First-principles data

V_O with added H near the a-ZrO2/a-Al2O3 interface (5.4 Å into the amorphous ZrO2 from interface 1) was studied in TASK (remark: one site in one model; shallow levels aren't counted; the passivant doesn't stay bonded at the defect; includes a wider rearrangement of the stack; its depth differs with its charge), where its stable charge with the Fermi level at the VBM of amorphous ZrO2 equals 3 e and its stable charge with the Fermi level at the CBM of amorphous ZrO2 equals -1 e.

an O vacancy near the interface of amorphous ZrO2 on amorphous SiO2 (0.6 Å into the amorphous ZrO2 from interface 2, at a site bonded to 1 Si + 2 Zr) was studied in TASK (remark: one site in one model; shallow levels aren't counted; the defect moves or rebonds away from this site; includes a wider rearrangement of the stack; a lower structure may be missing), where its stable charge with the Fermi level at the VBM of amorphous ZrO2 equals 2 e and its stable charge with the Fermi level at the CBM of amorphous ZrO2 equals -2 e.